First-principles data

According to r2SCAN+U, alpha-Mo3Gd2O12 (remark: the magnetic order is undecided) has a net moment of 0.82 μB per atom. According to r2SCAN+rVV10, Ir2S7 (P2_1/m, monoclinic) has a net moment of 0.00 μB per atom. At the DFT-HSE06 level, Mn7Ba24SiO40 (I-4m2, tetragonal) (remark: the magnetic order is undecided) shows a net moment of 0.04 μB per atom. According to r2SCAN+rVV10, ZrLi2I6 (P-31m, trigonal) has a net moment of 0.00 μB per atom. According to r2SCAN+rVV10, AlCu2S3 (Cc, monoclinic) has a net moment of 0.00 μB per atom. According to r2SCAN+rVV10, PdK2Br4 (P4/mmm, tetragonal) has a net moment of 0.00 μB per atom. At the DFT-r2SCAN level, La3SiBr3 (I4132) shows a net moment of 0.00 μB per atom. According to DFT-r2SCAN, Ga2BaAs2 (P2_1/c, monoclinic) has a net moment of 0.00 μB per atom. At the DFT-r2SCAN level, Sn8Be16TcGe7As32 (P-4, tetragonal) (remark: the magnetic order is undecided) shows a net moment of 0.02 μB per atom. At the DFT-r2SCAN level, ZrRuSb (F-43m) shows a net moment of 0.00 μB per atom. According to r2SCANh, In2AgSbTe2 (I-4m2, tetragonal) has a net moment of 0.00 μB per atom. According to r2SCAN+U, Ca3MnFe12Ti16O48 (Cm) has a net moment of 0.54 μB per atom.